Computed values

compound; theory; remark; result
melt-quenched amorphous Si₂₀.₅Li₁₃.₇Ge₆O₅₉.₈; r²SCAN+rVV10; a learned potential made the glass; "specific heat capacity in the harmonic approximation at 500 K 0.988 J/g·K; specific heat capacity in the harmonic approximation at 600 K 1.04 J/g·K"
melt-quenched amorphous Zr₁₃.₈Hf₈.₂Ti₈.₂Ta₂.₆O₆₇.₁; r²SCAN+rVV10; a learned potential made the glass; "specific heat capacity in the harmonic approximation at 500 K 0.473 J/g·K; specific heat capacity in the harmonic approximation at 600 K 0.490 J/g·K"
amorphous Al38Zr24Ta21Nb17 oxide; r²SCAN+rVV10; a learned potential made the glass; "specific heat capacity in the harmonic approximation at 100 K 0.163 J/g·K; specific heat capacity in the harmonic approximation at 150 K 0.261 J/g·K; specific heat capacity in the harmonic approximation at 200 K 0.341 J/g·K; specific heat capacity in the harmonic approximation at 250 K 0.403 J/g·K; specific heat capacity in the harmonic approximation at 300 K 0.450 J/g·K; specific heat capacity in the harmonic approximation at 400 K 0.513 J/g·K"
amorphous As36Ge24Te40; r²SCAN+rVV10; a learned potential made the glass; "specific heat capacity in the harmonic approximation at 100 K 0.191 J/g·K; specific heat capacity in the harmonic approximation at 150 K 0.223 J/g·K; specific heat capacity in the harmonic approximation at 200 K 0.238 J/g·K; specific heat capacity in the harmonic approximation at 250 K 0.246 J/g·K; specific heat capacity in the harmonic approximation at 300 K 0.250 J/g·K; specific heat capacity in the harmonic approximation at 400 K 0.255 J/g·K"
melt-quenched amorphous Zn₂₆.₄Ga₆.₆Sn₆.₂In₄.₈O₅₅.₉; r²SCAN+rVV10; a learned potential made the glass; "specific heat capacity in the harmonic approximation at 500 K 0.519 J/g·K; specific heat capacity in the harmonic approximation at 600 K 0.533 J/g·K"
amorphous Nb26Pb16Te58 oxide; r²SCAN+rVV10; a learned potential made the glass; "specific heat capacity in the harmonic approximation at 100 K 0.179 J/g·K; specific heat capacity in the harmonic approximation at 150 K 0.245 J/g·K; specific heat capacity in the harmonic approximation at 200 K 0.294 J/g·K; specific heat capacity in the harmonic approximation at 250 K 0.330 J/g·K; specific heat capacity in the harmonic approximation at 300 K 0.356 J/g·K; specific heat capacity in the harmonic approximation at 400 K 0.391 J/g·K"
melt-quenched amorphous Si₁₉.₃Al₁₄.₄Ca₁₀.₁O₂₈.₁N₂₈.₁; r²SCAN+rVV10; a learned potential made the glass; "specific heat capacity in the harmonic approximation at 100 K 0.231 J/g·K; specific heat capacity in the harmonic approximation at 150 K 0.388 J/g·K; specific heat capacity in the harmonic approximation at 200 K 0.524 J/g·K; specific heat capacity in the harmonic approximation at 250 K 0.635 J/g·K; specific heat capacity in the harmonic approximation at 300 K 0.726 J/g·K; specific heat capacity in the harmonic approximation at 400 K 0.855 J/g·K"
amorphous Ge42Te58; r²SCAN+rVV10; a learned potential made the glass; "specific heat capacity in the harmonic approximation at 100 K 0.189 J/g·K; specific heat capacity in the harmonic approximation at 150 K 0.213 J/g·K; specific heat capacity in the harmonic approximation at 200 K 0.223 J/g·K; specific heat capacity in the harmonic approximation at 250 K 0.229 J/g·K; specific heat capacity in the harmonic approximation at 300 K 0.232 J/g·K; specific heat capacity in the harmonic approximation at 400 K 0.235 J/g·K"
melt-quenched amorphous germanium-arsenic-antimony-selenium (26 at.% Ge, 5 at.% As, 13 at.% Sb and 56 at.% Se); r²SCAN+rVV10; a learned potential made the glass; "specific heat capacity in the harmonic approximation at 500 K 0.296 J/g·K; specific heat capacity in the harmonic approximation at 600 K 0.298 J/g·K"
amorphous Ge16S50Te34; r²SCAN+rVV10; a learned potential made the glass; "specific heat capacity in the harmonic approximation at 500 K 0.340 J/g·K; specific heat capacity in the harmonic approximation at 600 K 0.343 J/g·K"
melt-quenched amorphous Si₂₂.₄La₁₃.₁O₆₄.₅; r²SCAN+rVV10; a learned potential made the glass; "specific heat capacity in the harmonic approximation at 100 K 0.206 J/g·K; specific heat capacity in the harmonic approximation at 150 K 0.299 J/g·K; specific heat capacity in the harmonic approximation at 200 K 0.373 J/g·K; specific heat capacity in the harmonic approximation at 250 K 0.432 J/g·K; specific heat capacity in the harmonic approximation at 300 K 0.480 J/g·K; specific heat capacity in the harmonic approximation at 400 K 0.549 J/g·K"
melt-quenched amorphous Ga₂₂.₈In₁₇.₂O₆₀; r²SCAN+rVV10; a learned potential made the glass; "specific heat capacity in the harmonic approximation at 500 K 0.494 J/g·K; specific heat capacity in the harmonic approximation at 600 K 0.510 J/g·K"
melt-quenched amorphous germanium-tellurium-sulfur (34 at.% Ge, 30 at.% Te and 36 at.% S); r²SCAN+rVV10; a learned potential made the glass; "specific heat capacity in the harmonic approximation at 100 K 0.212 J/g·K; specific heat capacity in the harmonic approximation at 150 K 0.259 J/g·K; specific heat capacity in the harmonic approximation at 200 K 0.285 J/g·K; specific heat capacity in the harmonic approximation at 250 K 0.300 J/g·K; specific heat capacity in the harmonic approximation at 300 K 0.309 J/g·K; specific heat capacity in the harmonic approximation at 400 K 0.320 J/g·K"
melt-quenched amorphous indium-arsenic-sulfur (7 at.% In, 23 at.% As and 70 at.% S); r²SCAN+rVV10; a learned potential made the glass; "specific heat capacity in the harmonic approximation at 500 K 0.502 J/g·K; specific heat capacity in the harmonic approximation at 600 K 0.508 J/g·K"
amorphous Si84Ca16 oxynitride with 18% N; r²SCAN+rVV10; a learned potential made the glass; "specific heat capacity in the harmonic approximation at 100 K 0.253 J/g·K; specific heat capacity in the harmonic approximation at 150 K 0.403 J/g·K; specific heat capacity in the harmonic approximation at 200 K 0.529 J/g·K; specific heat capacity in the harmonic approximation at 250 K 0.635 J/g·K; specific heat capacity in the harmonic approximation at 300 K 0.723 J/g·K; specific heat capacity in the harmonic approximation at 400 K 0.855 J/g·K"
melt-quenched amorphous Ti₁₆Zr₉.₇Si₇.₇O₆₆.₇; r²SCAN+rVV10; a learned potential made the glass; "specific heat capacity in the harmonic approximation at 500 K 0.731 J/g·K; specific heat capacity in the harmonic approximation at 600 K 0.763 J/g·K"
melt-quenched amorphous Si₃₄.₂Mg₉.₆O₁₂.₄N₄₃.₈; r²SCAN+rVV10; a learned potential made the glass; "specific heat capacity in the harmonic approximation at 100 K 0.196 J/g·K; specific heat capacity in the harmonic approximation at 150 K 0.357 J/g·K; specific heat capacity in the harmonic approximation at 200 K 0.501 J/g·K; specific heat capacity in the harmonic approximation at 250 K 0.625 J/g·K; specific heat capacity in the harmonic approximation at 300 K 0.729 J/g·K; specific heat capacity in the harmonic approximation at 400 K 0.881 J/g·K"
melt-quenched amorphous Si₂₂.₄Y₈.₉Al₄.₃O₆₄.₅; r²SCAN+rVV10; a learned potential made the glass; "specific heat capacity in the harmonic approximation at 500 K 0.792 J/g·K; specific heat capacity in the harmonic approximation at 600 K 0.837 J/g·K"
melt-quenched amorphous Ta₂₃.₅Mg₆Al₂.₂O₆₈.₂; r²SCAN+rVV10; a learned potential made the glass; "specific heat capacity in the harmonic approximation at 500 K 0.393 J/g·K; specific heat capacity in the harmonic approximation at 600 K 0.408 J/g·K"
melt-quenched amorphous Si₁₂.₃La₄.₈Te₁₇.₁O₆₅.₉; r²SCAN+rVV10; a learned potential made the glass; "specific heat capacity in the harmonic approximation at 100 K 0.196 J/g·K; specific heat capacity in the harmonic approximation at 150 K 0.277 J/g·K; specific heat capacity in the harmonic approximation at 200 K 0.338 J/g·K; specific heat capacity in the harmonic approximation at 250 K 0.386 J/g·K; specific heat capacity in the harmonic approximation at 300 K 0.423 J/g·K; specific heat capacity in the harmonic approximation at 400 K 0.475 J/g·K"
amorphous Sb57Te28Se15; r²SCAN+rVV10; a learned potential made the glass; "specific heat capacity in the harmonic approximation at 500 K 0.211 J/g·K; specific heat capacity in the harmonic approximation at 600 K 0.212 J/g·K"
melt-quenched amorphous germanium-arsenic-selenium (35 at.% Ge, 33 at.% As and 32 at.% Se); r²SCAN+rVV10; a learned potential made the glass; "specific heat capacity in the harmonic approximation at 500 K 0.324 J/g·K; specific heat capacity in the harmonic approximation at 600 K 0.326 J/g·K"
a-SiO2-La2O3-MgO-K2O (molar ratio 82:6:8.7:3.3); r²SCAN+rVV10; a learned potential made the glass; "specific heat capacity in the harmonic approximation at 500 K 0.809 J/g·K; specific heat capacity in the harmonic approximation at 600 K 0.856 J/g·K"
melt-quenched amorphous Si:H (65 at.% Si and 35 at.% H, 1.953 g/cc); r²SCAN+rVV10; "a learned potential made the glass; the alloy has partly unmixed"; "specific heat capacity in the harmonic approximation at 100 K 0.327 J/g·K; specific heat capacity in the harmonic approximation at 150 K 0.507 J/g·K; specific heat capacity in the harmonic approximation at 200 K 0.659 J/g·K; specific heat capacity in the harmonic approximation at 250 K 0.777 J/g·K; specific heat capacity in the harmonic approximation at 300 K 0.865 J/g·K; specific heat capacity in the harmonic approximation at 400 K 0.981 J/g·K"